Simulation summary

- ordered CaRh2In0.5Ga1.5 [C222, orthorhombic], lanthanum replacing calcium, 1/6 substitution: r2SCAN+SOC (remark: doubtful: it includes the strain energy of another functional's geometry) substitution energy E_sub -0.73 eV
- InGa6P7 [R3m, rhombohedral], zinc replacing gallium (site 1 of 6), 1/18 substitution: HSE (remark: doubtful: it includes the strain energy of another functional's geometry) substitution energy E_sub 1.19 eV
- chalcopyrite CdSnP2 [I-42d, tetragonal], sodium replacing cadmium, 1/10 substitution: HSE (remark: doubtful: it includes the strain energy of another functional's geometry) substitution energy E_sub 1.39 eV
- 1T''-NbTe2, cadmium replacing niobium (site 2 of 2), 1/9 substitution: optB88-vdW (remark: doubtful: it includes the strain energy of another functional's geometry) substitution energy E_sub 1.60 eV
- Rb2NaHgF6 [I4/m, tetragonal], barium replacing rubidium, 1/6 substitution: vdW-DF3-opt1 (remark: doubtful: it includes the strain energy of another functional's geometry) substitution energy E_sub -5.34 eV
- Ti3Sn [Pm-3m, cubic], molybdenum replacing tin, 1/8 substitution: HSE substitution energy E_sub 1.26 eV
- SrCa2LaIr [P2/m, monoclinic], iron replacing iridium, 1/6 substitution: SevenNet-0 (machine-learned potential) substitution energy E_sub 2.28 eV
- Heusler CeAg2In, lead replacing indium, 1/8 substitution: r²SCAN (remark: doubtful: it includes the strain energy of another functional's geometry) substitution energy E_sub 0.97 eV
- Cd3SbClI2 [Pm, monoclinic], tellurium replacing iodine (2-fold site), 1/8 substitution: PET-OMAD-S (machine-learned potential) (remark: doubtful: it relaxed to a cell whose proportions differ from the given one's by over 8%) substitution energy E_sub 1.39 eV
- φ-AgIn2 [I4/mcm, tetragonal], nickel replacing indium, 1/16 substitution: HSE substitution energy E_sub 0.60 eV
- ZrF4 [I41/amd], Sb substituting for Zr, 1 in 8: GGA-PBEsol substitution energy E_sub 8.42 eV
- CsPH [P1, triclinic], barium replacing cesium (10-fold site), 1/12 substitution: r²SCAN substitution energy E_sub 0.13 eV
- Cu2HgSnS3Se [Cm, monoclinic], chlorine replacing selenium, 1/4 substitution: PET-MAD-S 1.6 (machine-learned potential) substitution energy E_sub -0.05 eV
- RuO3 [P6322, hexagonal], sulfur replacing oxygen, 1/18 substitution: GGA-PBEsol substitution energy E_sub 0.74 eV
- GaAl3As4 [I-42m], Cd substituting for Al (site 1 of 2), 1 in 12: LAK (remark: doubtful: it includes the strain energy of another functional's geometry) substitution energy E_sub 1.67 eV
- Hf2Ge [I4/mcm], Bi substituting for Hf, 1 in 16: MS0 (remark: doubtful: it includes the strain energy of another functional's geometry) substitution energy E_sub 2.29 eV